Computed values

optB88-vdW gives HfTiGe (#139) a density of states within about 0.4 eV of the Fermi energy of 0.888 states/eV per atom.
PBEsol predicts that a substitutional Ge impurity at the Sb site in U3Sb4 (#220) (3.12% Ge) (remark: doubtful: the moment doesn't fit the electron count, so bands are partly filled on this k-mesh) has a net spin magnetic moment per cell of 46.86 Bohr magnetons and a largest local magnetic moment (spin contribution) of 1.844 Bohr magnetons.
MACE-MPA-0 (machine-learned potential) gives the (11-20) BaZn2Al surface (#160) (8.7 Å film) a surface energy of 0.60 J/m2.
BEEF-vdW predicts that AgZnHgGaS2Se2 (#8) has a highest Gamma-point phonon wavenumber of the calculated cell of 330.9 cm-1 and an enthalpy of mixing ΔH_mix from the Cm end members AgHg2GaS2Se2 and AgZn2GaS2Se2 of 8.263 meV/atom.